Calculated properties

Al2GaCu2 [Pmmn]
functional: r2SCAN
copper 3d occupation number per atom: 9.7
band center ε_3d − E_F of occupied Cu states: -4.52 eV
gallium 4s occupation number per atom: 1.1
band center ε_4s − E_F of occupied Ga states: -7.44 eV
gallium 4p occupation number per atom: 2.5
band center ε_4p − E_F of occupied Ga states: -4.37 eV

BiZnNi [P21/m]
functional: r2SCAN
bismuth 6p occupation number per atom: 3.5
band center ε_6p − E_F of occupied Bi states: -3.45 eV

Pb2OF2 [P42/nmc]
functional: r2SCAN
lead 6s occupation number per atom: 1.8
centre of gravity of the occupied Pb 6s states with respect to the top of the valence band: -5.13 eV
lead 6p occupation number per atom: 0.9
centre of gravity of the occupied Pb 6p states with respect to the top of the valence band: -2.56 eV
oxygen 2p occupation number per atom: 4.9
centre of gravity of the occupied O 2p states with respect to the top of the valence band: -1.76 eV

SnCu4Ba2Ge3 [P-4m2]
functional: r2SCAN
barium 5p occupation number per atom: 6.0
band center ε_5p − E_F of occupied Ba states: -13.13 eV
copper 3d occupation number per atom: 9.7
band center ε_3d − E_F of occupied Cu states: -3.06 eV
tin 5s occupation number per atom: 1.6
band center ε_5s − E_F of occupied Sn states: -7.17 eV

Mn2FeGaO6 [P1]
functional: r2SCAN+U
manganese 3d occupation number per atom: 4.9
centre of gravity of the occupied Mn 3d states with respect to the top of the valence band: -4.22 eV
iron 3d occupation number per atom: 5.7
centre of gravity of the occupied Fe 3d states with respect to the top of the valence band: -6.69 eV
gallium 4s occupation number per atom: 0.5
centre of gravity of the occupied Ga 4s states with respect to the top of the valence band: -7.17 eV

Mn4VNb3 [P4/mmm]
functional: r2SCAN
niobium 4d occupation number per atom: 4.3
band center ε_4d − E_F of occupied Nb states: -2.64 eV
vanadium 3d occupation number per atom: 3.9
band center ε_3d − E_F of occupied V states: -1.85 eV
manganese 3d occupation number per atom: 5.8
band center ε_3d − E_F of occupied Mn states: -2.18 eV

TiSr2O3F2 [P4/nmm]
functional: r2SCAN
titanium 3d occupation number per atom: 2.0
centre of gravity of the occupied Ti 3d states with respect to the top of the valence band: -3.26 eV
oxygen 2p occupation number per atom: 5.0
centre of gravity of the occupied O 2p states with respect to the top of the valence band: -2.45 eV
fluorine 2p occupation number per atom: 5.8
centre of gravity of the occupied F 2p states with respect to the top of the valence band: -3.97 eV

β-Zn2BaAs2
functional: r2SCAN
barium 5p occupation number per atom: 6.0
band center ε_5p − E_F of occupied Ba states: -14.23 eV
zinc 3d occupation number per atom: 10
band center ε_3d − E_F of occupied Zn states: -7.61 eV
arsenic 4s occupation number per atom: 1.8
band center ε_4s − E_F of occupied As states: -10.90 eV

Rh2NiSc3 [P4/mmm]
functional: r2SCAN
scandium 3d occupation number per atom: 1.8
band center ε_3d − E_F of occupied Sc states: -2.55 eV
nickel 3d occupation number per atom: 8.9
band center ε_3d − E_F of occupied Ni states: -2.12 eV
rhodium 4d occupation number per atom: 8.4
band center ε_4d − E_F of occupied Rh states: -2.94 eV

InNi2Ti2 [P42/mnm]
functional: r2SCAN
titanium 3d occupation number per atom: 2.9
band center ε_3d − E_F of occupied Ti states: -1.96 eV
nickel 3d occupation number per atom: 8.8
band center ε_3d − E_F of occupied Ni states: -2.30 eV
indium 5s occupation number per atom: 1.2
band center ε_5s − E_F of occupied In states: -6.47 eV

Hf5InS8 [C2/m]
functional: r2SCAN
indium 5s occupation number per atom: 1.8
band center ε_5s − E_F of occupied In states: -4.42 eV
indium 5p occupation number per atom: 0.9
hafnium 5d occupation number per atom: 2.9
sulfur 3p occupation number per atom: 4.6
band center ε_3p − E_F of occupied S states: -4.64 eV

SnRu6Nb5 [Immm]
functional: r2SCAN
tin 5p occupation number per atom: 2.7
band center ε_5p − E_F of occupied Sn states: -4.40 eV